NiPd2CoFe2Mn2 [No. 69]
functional: PBEsol
remark: doubtful: the cell and its end members may not have kept one structure
energy of mixing ΔE_mix (reference states: Fe4CoPd2Ni and Mn4CoPd2Ni, both in space group I4/mmm): 52.41 meV/atom

NiPd2CoFe3Mn [No. 12]
functional: HSE06
remark: doubtful: it includes the strain energy of another functional's geometry
energy of mixing ΔE_mix (reference states: Fe4CoPd2Ni and Mn4CoPd2Ni, both in space group I4/mmm): 48.02 meV/atom